A Li dopant on an Ir site (LiIr) in Mo3Ir (#223) (1/8 substitution) was studied in HISS, where its density of states within about 0.4 eV of the Fermi level equals 0.760 states/eV per atom.
TiTaCo2Ni4 (#25) was studied in r2SCAN meta-GGA, where its density of states within about 0.4 eV of the Fermi level equals 0.647 states/eV per atom, its spin polarisation near the Fermi level equals -43.01 % and its largest spin moment on one atom equals 1.604 μB.
A Nb dopant on a Ta site (NbTa) (site 2 of 2) in TaIr (#51) (with 8.33% niobium) was studied in HSE06 hybrid DFT, where its density of states within about 0.4 eV of the Fermi level equals 0.577 states/eV per atom.
Bi substituting for S in PtRh2S4 (I41/amd) (1 in 16) was studied in HSE03, where its density of states within about 0.4 eV of the Fermi level equals 0.365 states/eV per atom.
Within HSE06 hybrid DFT, EuPtGe (#198) is found to have a density of states within about 0.4 eV of the Fermi level of 0.233 states/eV per atom, a spin polarisation near the Fermi level of 13.39 % and a largest spin moment on one atom of 6.946 μB.
A neutral vacancy on the Rh sublattice (VRh) in MgRh3Zn2O8 (#166) (28-atom supercell) was studied in r2SCAN meta-GGA, where its density of states within about 0.4 eV of the Fermi level equals 0.524 states/eV per atom.
A Ga substitutional (GaAg) (site 2 of 2) in 4H hexagonal silver (with 25% gallium) was studied in GGA-PBEsol, where its density of states within about 0.4 eV of the Fermi level equals 0.246 states/eV per atom.
A Pd dopant on a Co site (PdCo) in beta-CoGa (1/16 substitution) was studied in r2SCAN meta-GGA, where its density of states within about 0.4 eV of the Fermi level equals 0.505 states/eV per atom, its spin polarisation near the Fermi level equals 11.70 %, its net spin moment of the cell equals 8.18 μB and its largest spin moment on one atom equals 0.860 μB.